Computed values

FrMnSb (No. 129)
functional: PBEsol
compression modulus: 15 GPa

Ti<sub>3</sub>Fe<sub>4</sub> (No. 139)
functional: MACE-MPA-0 (machine-learned potential)
compression modulus: 139 GPa

MoPtAu (No. 65), in the MoPdPt lattice
functional: PBEsol
compression modulus: 321 GPa

CsErO<sub>2</sub> (No. 166)
functional: MACE-MPA-0 (machine-learned potential)
compression modulus: 80 GPa